DFT results

BiSbSe$_3$ (C2, monoclinic) | WC | ΔH$_f$ -0.26 eV per atom